DFT results

| compound | theory | remark | adsorption energy from the free atom (negative if bound) [eV] |
|---|---|---|---|
| single Ag atom adsorbed on the Cu(111) surface at a biaxial tensile strain of 3% | RPBE | the same calculation in r2SCAN+rVV10 missed its lab check on metal adatoms | -1.786 |
| Pt adatom on Al(110) | r²SCAN+rVV10 | this method missed its lab check on metal adatoms; the adatom is metastable, as it's lower once it enters or rearranges the surface | -7.757 |
| Cr adatom on Rh(110) | RPBE | the same calculation in r2SCAN+rVV10 missed its lab check on metal adatoms | -3.268 |
| a single Ru adatom on Pt(111) with a quarter monolayer of S | GGA-PBEsol | the same calculation in r2SCAN+rVV10 missed its lab check on metal adatoms; the added element's arrangement is assumed | -5.287 |
| a single Co adatom on Mg(0001) | GGA-PBEsol | the same calculation in r2SCAN+rVV10 missed its lab check on metal adatoms | -2.883 |
| Ge adatom on Ag(111) | RPBE | not checked against measurements | -2.376 |
| a single B adatom on Mo(211) | r²SCAN+rVV10 | not checked against measurements; the slab's magnetism may be an artefact | -6.427 |
| single Na atom adsorbed on clean TiN(111) with Ti as the outermost layer | r²SCAN+rVV10 | this method missed its lab check on metal adatoms; the slab's magnetism may be an artefact | -2.154 |
| a single Ge adatom on bare TaC(100) | RPBE | not checked against measurements | -3.366 |
| a single Pb adatom on Ru(10-10) | GGA-PBEsol | the same calculation in r2SCAN+rVV10 missed its lab check on metal adatoms | -5.057 |
| C adatom on single-layer 1T-ZrS2 | GGA-PBEsol | not checked against measurements; the adatom is metastable, as it's lower once it enters or rearranges the surface | -4.859 |
| single Co adatom on Ta(110) with Ti in a quarter of its top layer | r²SCAN+rVV10 | this method missed its lab check on metal adatoms; functionals disagree on its spin; the slab's magnetism may be an artefact; the added element's arrangement is assumed | -4.632 |
| single W adatom on W(110) with 25% of the surface-layer atoms replaced by Ir | r²SCAN+rVV10 | this method missed its lab check on metal adatoms; the added element's arrangement is assumed | -7.064 |
| lone tin adatom on otherwise adsorbate-free β-Mo2N(001) | RPBE | the same calculation in r2SCAN+rVV10 missed its lab check on metal adatoms | -3.516 |
| single Pt adatom on 4H-SiC(0001), with one H on each top Si atom | HSE06+D3(BJ)//r²SCAN+rVV10 | the same calculation in r2SCAN+rVV10 missed its lab check on metal adatoms; it has partly or wholly broken a bond of the surface | -4.083 |
| isolated Ga adatom on H-passivated Si(111) with one H per top-layer Si atom | r²SCAN+rVV10 | this method missed its lab check on metal adatoms; may depend on the cell and k-mesh | -0.820 |